DFT results

- CrLiSi$_{2}$O$_{6}$ pyroxene (space group P2$_{1}$/c, No. 14): r2SCAN+U computed minimum direct energy gap 3.71 eV
- La4Bi2SbN2 (space group C2/m): r2SCAN+rVV10 main component V$_{zz}$ of the EFG tensor at Bi -53.1 ×10²¹ V/m², (V$_{xx}$ − V$_{yy}$)/V$_{zz}$ at the Bi site 0.49, Bi quadrupolar coupling constant C$_{Q}$ (absolute value) 542 MHz, highest Bi NQR frequency 88.5 MHz, main component V$_{zz}$ of the EFG tensor at Sb 56.8 ×10²¹ V/m², (V$_{xx}$ − V$_{yy}$)/V$_{zz}$ at the Sb site 0.07